Task: estimate the r2SCAN on r2SCAN+rVV10 geometries result for an O atom (in C6H20HfN3O3Sn; bonded to H, Sn and Hf) of the adsorbed product of the step Sn-O-H* + Hf(NMe2)4 → Sn-O-Hf(NMe2)3* + HNMe2 (earlier: SnCl4 binds at O-H and loses Cl as HCl, then H2O replaces the grafted group's Cl with OH, releasing HCl (three times)) on α-cristobalite SiO2(101) with 4.9 single silanols per nm² (coverage 0.61 per nm²) (remark: the product may have lower forms).
Answer: net Bader charge of the oxygen atom in the ground state -1.32 e, final-state partial charge on O from Bader analysis, including the charge of the core hole -0.81 e and core-hole-induced increase in the adsorbate's Bader electron count (overestimates CT) 0.12

Task: estimate the RPBE on r2SCAN geometries result for Mo on Ta's site in amorphous Ta36Si14N50 (mean over sites) (remark: not checked against measurements; a learned potential made the glass; the electronic state varies in some hops; only 1 site gave a value; sites were chosen for an easy hop of the host's atom).
Answer: hopping barrier to a neighbouring vacant Ta site 1.20 eV and difference in vacancy-mediated diffusion activation energy from Ta self-diffusion, taken as barrier difference less vacancy binding energy 0.95 eV

Q: What does hybrid DFT (HSE06) give for iron at the tin position (Fe_Sn) in rutile SnO2 (charge +1, spin 3/2, about D2h symmetry, nucleus: O with 1 Fe at 1.93 Å and 2 Sn at 2.12 Å, 1.93 Å from the atom with the most spin, mean of 2 alike) (remark: the ground state is unsure)?
A: The ¹⁷O A-tensor eigenvalue of smallest magnitude is 6.38 MHz, the ¹⁷O A-tensor eigenvalue of intermediate magnitude is -8.56 MHz, the oxygen-17 hyperfine interaction tensor eigenvalue farthest from zero is -14.7 MHz and the core spin-polarisation contribution to A_iso(¹⁷O) is -2.27 MHz.

Task: estimate the r2SCAN + Boltzmann transport with a constant mean free path result for Hf3Sb [I-4] (r2SCAN structure) (remark: this method missed its lab check; so anisotropic that a polycrystal's value can lie far from the mean).
Answer: 1/(e·abs(mean RH)) at 295 K 0.842 ×10²² cm⁻³ and μH/λ at 295 K (mean free path λ in nm) 1.63 cm2/V·s

Task: estimate the hybrid DFT (HSE06) result for the hafnium-vacancy pair (Hf_In–V_Ga) in InGaZnO4 [No. 10] (Ga and Zn ordered in rows, charge -1, spin 1/2, on the In site with 6 O at a mean 2.19 Å, about C1 symmetry, nucleus: O with 2 Ga at 1.90 to 1.91 Å and 1 Zn at 1.99 Å, 2.61 Å from the atom with the most spin).
Answer: ¹⁷O A-tensor eigenvalue of smallest magnitude -0.06 MHz, ¹⁷O A-tensor eigenvalue of intermediate magnitude 0.21 MHz, oxygen-17 hyperfine interaction tensor eigenvalue farthest from zero -17.4 MHz and core spin-polarisation contribution to A_iso(¹⁷O) 4.41 MHz

Q: What does transition-state theory on r2SCAN+rVV10 give for the reaction Si-H + CH3OH → Si-OCH3 + H2 of one molecule with one Si-H bond in hydrogenated amorphous silicon nitride (a-SiN:H, 20 at.% H, Si44N62H26 supercell) (a single 1.48 Å bond taken as typical, Si under attack has 1 Si–H and 3 Si–N bonds, leaving H is bonded to 1 Si) (remark: not checked against measurements; the glass is a bond-switching model; no tunnelling or back reaction)?
A: The log₁₀ A (pre-exponential factor A in s⁻¹, with zero-point correction, 900 °C) is 13.3.

Task: estimate the rev-vdW-DF2 result for SiH2Cl2 adsorbed on Ru/Si-terminated CsCl-type RuSi(110) (remark: this method missed its lab check; some starts fell apart, so it may be short-lived).
Answer: adsorption energy E_ads (negative = bound) -1.69 eV and formation energy w.r.t. HCl(g) + SiH4(g) + H2(g) -3.28 eV

Task: estimate the PBEsol on r2SCAN geometries result for an extra Ca atom in organosilicate glass (SiCOH) with one methyl group to three Si (mean over cells' lowest sites) (remark: not checked against measurements; the glass is a bond-switching model).
Answer: (2+/0) CTL above the VBM 3.26 eV

Q: What does HISS give for N on O's site in amorphous In-Zn oxide (In:Zn = 2:1) (at an O site originally bonded to In at 2.11 Å, In at 2.14 Å, In at 2.16 Å, Zn at 2.39 Å) (remark: a learned potential made the glass; not checked against measurements, and a related check on crystals missed; one site in one model)?
A: The (+/-) CTL below the CBM is 0.45 eV and the (+/-) CTL above the VBM is 2.38 eV.

Q: What does RPBE//rev-vdW-DF2 give for W(CH3)* + O* → W(CH2)* + OH* on W(110)?
A: The E_act vs. separately adsorbed reactants is 1.69 eV.

Q: What does RPBE//r2SCAN+rVV10 give for Si(110), H-capped at every top Si atom, with F in place of 0.8 H per nm² (1.25 nm² surface cell) (remark: r2SCAN+rVV10 missed its lab check on level shifts)?
A: The E_vac(modified) − E_vac(unmodified), each relative to the potential deep in the slab is 0.14 eV.

Q: What does DFT (r2SCAN) give for Mn_Ru at the Σ5 (310)[001] STGB of CsCl-type RuAl (solute on the Ru site 2.5 Å away from the interface plane, boundary area of 0.84 nm² per solute atom) (remark: not checked against measurements)?
A: The energy change on moving the solute from a substitutional site in bulk RuAl to the segregation site is 0.39 eV.